crystal & symmetry & theory & occupied Rh d-band center [eV] \\
\hline
Be19 Rh40 Si21 & I4/m & r2SCAN & -4.11 \\